DFT results

| Formula | Space group | System | Theory | Phonon frequency below which 50% of the heat is carried [1/cm] | Phonon frequency below which 90% of the heat is carried [1/cm] |
|---|---|---|---|---|---|
| Al6Ca4O13 | I-43m | T = 600 K | r²SCAN | 59 | 311 |
| F6NiSi | R-3 | T = 600 K | r²SCAN+U | 72 | 179 |
| BeSiSb2 | I-42d | at 600 K | r²SCAN+rVV10 | 63 | 109 |
| RbS2Tm | R-3m | T = 600 K | r²SCAN+rVV10 | 57 | 108 |
| Ag2HgSSnTe3 | Cm | T = 300 K | r²SCAN+rVV10 | 15 | 66 |
| Li3O4Ta | P2/c | T = 300 K | r²SCAN | 45 | 104 |
| As4Ca3Si2 | C2/c | T = 600 K | r²SCAN | 53 | 121 |
| Mg2STe | R3m | T = 600 K | r²SCAN+rVV10 | 53 | 135 |
| LaNiO6RuSr | Pc | T = 600 K | r²SCAN+U | 51 | 183 |
| Co2LiO4 | P2/m | T = 600 K | r²SCAN+U | 174 | 467 |
| In2O5Si | Pnnm | T = 600 K | r²SCAN | 53 | 154 |
| WC-type NbN | P-6m2 | at 300 K | r²SCAN | 161 | 257 |
| α-AlC2Ti3 | - | T = 600 K | r²SCAN | 193 | 275 |
| S5SeSn4 | C2/m | T = 300 K | r²SCAN+rVV10 | 38 | 109 |
| delta′-O3SiSr | - | T = 600 K | r²SCAN | 55 | 210 |
| Ca3SeTe2 | Immm | T = 600 K | r²SCAN+rVV10 | 48 | 94 |
| BiCuO2 | P2_1/m | T = 300 K | r²SCAN+rVV10 | 37 | 121 |
| Cu2HgS3SeSn | Cm | T = 300 K | r²SCAN | 24 | 80 |
| BaMgSi | Pnma | T = 300 K | r²SCAN | 43 | 96 |
| B6Ba7O18Pt | R-3 | T = 600 K | r²SCAN | 38 | 108 |
| Ca3Sb4Sr2 | P2_1/c | T = 600 K | r²SCAN+rVV10 | 31 | 93 |
| BiGa2InS6 | C2/c | T = 300 K | r²SCAN | 25 | 113 |
| In2SSn | I-42d | T = 300 K | r²SCAN+rVV10 | 27 | 84 |
| NiO6TiY2 | P2_1/c | T = 600 K | r²SCAN+U | 64 | 219 |